Calculated properties

Calculations on Nb₄AlC₃ MAX phase with LDA yield a formation enthalpy of -0.64 eV/atom.

Calculations on trigonal SbI₃ with r²SCAN+rVV10, corrected for spin-orbit coupling yield a formation enthalpy of -0.35 eV/atom. In the lab, it shows a formation enthalpy of -100.4 kJ/mol (hexagonal, 298 K).

Calculations on KYbW2O8 in C2/c with r²SCAN+rVV10, corrected for spin-orbit coupling yield a formation enthalpy of -2.72 eV/atom.

With HSE06, we obtain for TiBr₄ in #205 a formation enthalpy of -1.36 eV/atom. Experiment gives it a formation enthalpy of -1.278 eV/atom (298 K).

With revPBE, we obtain for Na₂Be₄(B₂O₅)(BO₃)₂ in #1 a formation enthalpy of -2.38 eV/atom.

Calculations on chalcopyrite LiGaTe2 in I-42d with vdW-DF2 yield a formation enthalpy of -0.69 eV/atom.

Calculations on sellaite (MgF₂) with PBEsol yield a formation enthalpy of -3.53 eV/atom. Measurements on it find a formation enthalpy of -1102 kJ/mol (sellaite, 298 K).

Calculations on thenardite-type Cd₂SiO₄ with PBE0 yield a formation enthalpy of -1.93 eV/atom.